Y2Pd2Au (P4/mbm), (100) surface, 7.4 Å film by PET-OMAD-S (machine-learned potential) → surface formation energy 1.3 J/m²
SnScSr, (100) film, about 7 Å thick (on the ordered crystal's own axes), with Mn for the outermost Sc by DFT-HSE06 → DOS near E$_{F}$ (about ±0.2 eV) 0.206 states/eV per atom, spin polarization P close to the Fermi level 42.56 %, highest spin moment of any atom 4.472 Bohr magnetons
Zn4SSe2Te (R3m) by DFT-PBEsol → ΔH$_{f}$ -0.6 eV per atom
tetragonal Pt$_{2}$Ta$_{5}$Ti (P$\bar{4}$m2, No. 115) by DFT-r2SCAN → lattice constant a 5.154 Å, unit-cell edge length c 5.106 Å
orthorhombic VMo$_{3}$Se$_{8}$ (Pmm2, No. 25), neutral molybdenum vacancy (Vac$_\text{Mo}$) (site 3 of 3), 24-atom cell by rVV10 → DOS near E$_{F}$ (about ±0.4 eV) 0.693 states/eV per atom
trigonal Al$_{2}$BPAs$_{2}$(11$\bar{2}$0) surface (P3m1, No. 156), 9.4 Å film by DFT-HSE06 → calculated band-gap energy 1.1 eV
monoclinic NiCo$_{2}$Al$_{12}$ (C2/m, No. 12) by EAM (force field) (remark: doubtful: it relaxed to a cell whose proportions differ from the given one's by over 8%) → aggregate shear-wave velocity V$_{S}$ 3.337 km s⁻¹, Debye temperature from elastic constants 450.9 K
Pd2AgSb (Fm-3m), (110) surface, 6.8 Å film by DFT-HSE06 (remark: doubtful: it includes the strain energy of another functional's geometry) → surface formation energy 0.9 J/m²